Computed values

Q: What does r2SCAN on r2SCAN+rVV10 geometries give for a freestanding polar orthorhombic (Pmn2_1) HfO2 (011) slab with 5 cation layers (indexed on a 3.4 × 5.1 × 3.8 Å cell, at -3% biaxial strain, bare, faces named by its polarization as cut) (remark: not checked against measurements; the film left that phase as it relaxed, and what it became depends on the search)?
A: The surface excess energy per unit area, averaged over both sides and referenced to the equally strained crystal is 0.789 J m-2, the excess energy over the strain-free bulk monoclinic polymorph (P21/c) is 420.4 meV per cation and the E_vac(P+ face) − E_vac(P− face) is 0.00 eV.